Simulation summary

At the hybrid DFT (HSE06) level, V_O–H complex near the a-ZrO₂/a-Al₂O₃ interface (d_int = 0.1 Å (in a-Al₂O₃, from interface #1)) (remark: one site in one model; includes a wider rearrangement of the stack; a lower structure may be missing; the passivant doesn't stay bonded at the defect; binding against interstitial H probably comes from the glass's unlike sites, not an attraction; its depth differs with its charge; not checked against measurements) shows an E_B, positive when bound, relative to interstitial H 4.7 Å deep in amorphous Al₂O₃, E_F at the centre of the amorphous ZrO₂ gap of 0.34 eV.